Task: estimate the optB86b-vdW on r2SCAN geometries result for dissolved Ni in TiC in Fm-3m (rich limits set by the pure elements or spontaneous vacancies, ignoring other compounds) (remark: the same calculation in r2SCAN missed its lab check).
Answer: equilibrium activation energy for diffusion by the C vacancy mechanism, relative to its most stable site (Ti-rich limit) 2.18 eV and activation energy for C-vacancy-mediated diffusion at equilibrium under C-rich conditions, referenced to the most stable site 3.63 eV

Task: estimate the RPBE on r2SCAN geometries result for dissolved Ru in ZrC in Fm-3m (rich limits set by the pure elements or spontaneous vacancies, ignoring other compounds) (remark: the same calculation in r2SCAN missed its lab check).
Answer: equilibrium activation energy for diffusion by the C vacancy mechanism, relative to its most stable site (Zr-rich limit) 3.59 eV and activation energy for C-vacancy-mediated diffusion at equilibrium under C-rich conditions, referenced to the most stable site 6.22 eV